Computed values

| Formula | Space group | Method | Result |
|---|---|---|---|
| La5PdTe2 | No. 55 | r2SCAN+rVV10 | formation energy -1.08 eV atom⁻¹ |
| Ca3LaAl8 | P3m1 | r²SCAN | reflectivity at 450 nm 61 %; reflectivity at 550 nm 61 %; reflectivity at 633 nm 61 %; reflectivity at 650 nm 61 % |
| CrTiWO6 | No. 102 | r2SCAN+U | modulus of the Cr atomic spin moment with SO coupling 2.45 μB; modulus of the W atomic spin moment with SO coupling 0.46 μB; total spin mag. moment incl. SO coupling 3.98 μB per formula unit |
| BaIrCuAl5 | Imm2 | r²SCAN | abs(C_Q) for Cu 4.33 MHz; highest ν_NQR(Cu) 2.26 MHz |
| ordered PuBr1.5Cl0.5 | No. 12 | r2SCAN+rVV10 | net spin moment 2.00 μB per atom |
| kolbeckite (ScPO4·2H2O) | - | r²SCAN | incompressibility 59 GPa |
| Y2ScAgN | No. 123 | r²SCAN | 2p orbital population per N atom (occupied states) 4.2; band center ε_2p − E_F of occupied N states -4.08 eV |
| Sr2Zn3As2O2 | No. 139 | r²SCAN | rate of change of the band gap with pressure -8.7 meV/GPa; calculated V(dE_g/dV) 0.62 eV; calculated dE_g^dir/d ln V 0.32 eV; bulk modulus (K) 70.9 GPa |
| Bi2InS4Cl | No. 12 | r2SCAN+rVV10 | calculated dE_g^dir/d ln V 1.14 eV; bulk modulus (K) 43.0 GPa |
| Cs2PbF6 | No. 164 | r²SCAN | effective mass of holes in the a–b plane 19 m₀; hole effective mass along [001] 14 m₀ |
| Ba2Ga5Sn3 | No. 115 | r²SCAN | 5s orbital population per Sn atom (occupied states) 1.4; band center ε_5s − E_F of occupied Sn states -7.79 eV; 5p orbital population per Sn atom (occupied states) 2.8; band center ε_5p − E_F of occupied Sn states -3.54 eV |
| Ba3Zn8Ga3 | No. 12 | r²SCAN | elastic tensor component C44 37.8 GPa; elastic tensor component C55 29.8 GPa; elastic tensor component C66 26.4 GPa; elastic tensor component C15 7.8 GPa; elastic tensor component C25 2.9 GPa; elastic tensor component C35 9.8 GPa |
| Y12Ru6Sn | No. 204 | r²SCAN | NN Ru–Ru separation 2.40 angstrom; nearest-neighbour bond length d(Y–Ru) 2.70 angstrom; nearest-neighbour bond length d(Y–Sn) 3.51 angstrom |
| Gd2FeCoSi2 | No. 115 | r²SCAN | Fermi-level DOS projected onto Gd 5d orbitals (per eV per Gd atom) 0.86; Fermi-level DOS projected onto Gd 4f orbitals (per eV per Gd atom) 0.034; Fermi-level DOS projected onto Fe 3d orbitals (per eV per Fe atom) 1.04; Fermi-level DOS projected onto Co 3d orbitals (per eV per Co atom) 0.46; Fermi-level DOS projected onto Si 3p orbitals (per eV per Si atom) 0.23 |
| RbGa(NH2)4 | No. 85 | r2SCAN+rVV10 shifted to the HSE06 gap | n_∞ 1.68; high-frequency dielectric constant 2.81; n at 589 nm 1.70; static electronic birefringence 0.003; Δn at 589 nm 0.001; Abbe's number 46 |
| Na2PuO3 | No. 15 | r2SCAN shifted to the HSE06 gap | refractive index (589 nm, nearly ⊥ ab plane) 1.79; refractive index at 589 nm for light polarized at 27° to a 2.07; RI at 589 nm (vibration direction 27° from b) 2.17 |
| paraelectric hexagonal YGaO3 | - | r²SCAN | rate of change of the band gap with pressure 34.5 meV/GPa; calculated V(dE_g/dV) -6.19 eV; calculated dE_g^dir/d ln V -6.53 eV; bulk modulus (K) 180 GPa |
| Ba8RhAs3Br4 | No. 166 | r2SCAN+rVV10 | energy above the ground-state hull 0.0 meV per atom; cohesive energy (E_coh) 4.12 eV atom⁻¹; ρ 4.88 g/cc |
| ordered K0.5Na0.5BH4 | No. 166 | r2SCAN with spin–orbit coupling | valence-band spin splitting Δ_v 0.00 meV; spin-splitting coefficient α_VB 0.00 eV Å; conduction-band spin splitting Δ_c 0.00 meV; conduction band spin splitting parameter α_c 0.00 eV Å |
| NiGaTe | No. 166 | HSE | calculated electronic band gap E_g with SOC included 0.00 eV |
| Dy3FeGaSe7 | No. 173 | r²SCAN | formation energy -1.55 eV atom⁻¹ |
| SrRhIrGe2 | No. 129 | r²SCAN | ε_2^inter(0.5 eV) 69; ε_2^inter(0.75 eV) 55; ε_2^inter(1 eV) 35; ε_2^inter(1.25 eV) 34; ε_2^inter(1.5 eV) 30; ε_2^inter(2 eV) 14 |
| KLiBiCl5 | No. 15 | r2SCAN+rVV10 | V_zz at the K nucleus 2.12 ×10²¹ V/m²; asymmetry parameter of the electric field gradient at K 0.49; abs(C_Q) for K 3.09 MHz; highest ν_NQR(K) 1.61 MHz; V_zz at the Li nucleus 0.031 ×10²¹ V/m²; asymmetry parameter of the electric field gradient at Li 0.62 |
| CuNiP2O7 | No. 5 | r2SCAN+U | electron band mass 15.00 m₀ |